r2SCAN gives tetragonal CaPdN in P4$_2$/mmc a Pd 4d orbital occupancy per atom of 8.9, an occupied Pd 4d band centre relative to E$_F$ of -3.49 eV, a N 2p orbital occupancy per atom of 4.4 and an occupied N 2p band centre relative to E$_F$ of -3.83 eV.
r2SCAN gives CuAg8 in C2/m a resistivity–mean free path product along the worst axis of 9.47 ×10⁻¹⁶ Ω m².
r2SCAN+U predicts that triclinic magnesium cobalt pyrophosphate in P$\bar{1}$ has a ΔE$_f$ of -2.5 eV/atom.
r2SCAN+rVV10 predicts that monoclinic TlAl$_2$Br$_8$ in C2/m has a magnetic moment per atom of 0.1 μ_B/atom.
r2SCAN+rVV10 gives NiPdTaTe3 in P21/m a closest Ni–Ni contact distance of 2.50 Å, a minimum Ni–Te interatomic distance of 2.53 Å, a minimum Ni–Ta interatomic distance of 2.63 Å and a minimum Pd–Te interatomic distance of 2.64 Å.
r2SCAN gives monoclinic Ba$_2$Fe$_2$P$_2$N in C2/m a Ba 5p orbital occupancy per atom of 6.0, a Ba 5p-band center vs. VBM (occupied states) of -13.23 eV, a Fe 3d orbital occupancy per atom of 6.5, a Fe 3d-band center vs. VBM (occupied states) of -2.99 eV, a P 3p orbital occupancy per atom of 4.4 and a P 3p-band center vs. VBM (occupied states) of -2.71 eV.
r2SCAN gives hexagonal dinickel germanide in P6$_3$/mmc a resistivity–mean free path product along the worst axis of 11.9 ×10⁻¹⁶ Ω m².
r2SCAN+rVV10 gives trigonal RbPbAsCl$_6$ in P312 a minimum As–Cl interatomic distance of 2.51 Å, a minimum Pb–Cl interatomic distance of 2.88 Å and a minimum Rb–Cl interatomic distance of 3.23 Å.
r2SCAN gives monoclinic CaMg$_{11}$Rh in C2/m an average atomic basin volume of calcium from Bader analysis of 17.0 Å3, an average atomic basin volume of magnesium from Bader analysis of 14.7 Å3 and an average atomic basin volume of rhodium from Bader analysis of 77.7 Å3.
r2SCAN gives hexagonal Y$_3$Mg$_3$Rh$_2$Zn in P$\bar{6}$2m an Y 4d orbital occupancy per atom of 2.2, an occupied Y 4d band centre relative to E$_F$ of -2.01 eV, a Rh 4d orbital occupancy per atom of 8.6, an occupied Rh 4d band centre relative to E$_F$ of -2.27 eV, a Zn 3d orbital occupancy per atom of 10 and an occupied Zn 3d band centre relative to E$_F$ of -7.59 eV.
r2SCAN predicts that tetragonal Ti$_5$IrPd$_4$ in P4/mmm has an ω$_p$ of 4.16 eV, a v$_F$,rms of 3.47 ×10⁵ m/s, a ρλ of 10.3 ×10⁻¹⁶ Ω m², a minimum unscreened plasma frequency of 3.10 eV, a highest plasma frequency ω$_p$ in any direction of 4.60 eV and a product of bulk resistivity and mean free path (ρ$_{0λ}$) along the optimal axis of 8.65 ×10⁻¹⁶ Ω m².
r2SCAN gives orthorhombic V$_4$C$_3$ in Cmmm an ε$_2$^inter(0.5 eV) of 63, an ε$_2$^inter(0.75 eV) of 47, an ε$_2$^inter(1 eV) of 31, an ε$_2$^inter(1.25 eV) of 29, an ε$_2$^inter(1.5 eV) of 29 and an ε$_2$^inter(2 eV) of 25.